First-principles data

MgHfZrCN2 (space group P3m1) / DFT (r2SCAN) / net spin moment 0.00 μB/atom
Sc7In3S12 (space group Cm) / r2SCAN+rVV10 / E_f -1.82 eV per atom